Simulation summary

[DFT-LDA] NiAu2 (space group Cmmm): electronic density of states near the Fermi level (within about 0.2 eV) = 1.099 states/eV per atom